Calculated properties

According to r2SCAN meta-GGA, an O atom (bonded to 2 In and 2 Zn; 3.12 Å from the defect) at interstitial H (charge +1; as a hydroxyl; nearest metals Zn at 2.2 Å, In at 2.5 Å, In at 2.6 Å, Ga at 2.6 Å and In at 2.7 Å) in amorphous InGaZnO4 (remark: such values missed their lab check; a learned potential made the glass) has a ¹⁷O quadrupole coupling constant (C_Q) of 1.88 MHz and an EFG asymmetry parameter η of 0.26.